First-principles data

When Co substituting for Si at the Σ3 (112)[1-10] symmetric tilt grain boundary in fluorite CoSi2 (2.89 solutes per nm² of boundary) is calculated with DFT-r2SCAN, the shortest Co-Co contact is 2.35 Å, the minimum Co-Si distance is 2.38 Å, the cobalt solute charge by Bader partitioning is 0.02 e and the GB expansion along the plane normal, referenced to the clean GB is -0.08 Å.